compound & symmetry & method & remark & energy of mixing from SrPb3 and SrSn3 in the Pm-3m structure [meV/atom] \\
\hline
Sr-Sn-Pb compound SrSn$_{2}$Pb & P4/mmm & SCAN & doubtful: it includes the strain energy of another functional's geometry & 7.948 \\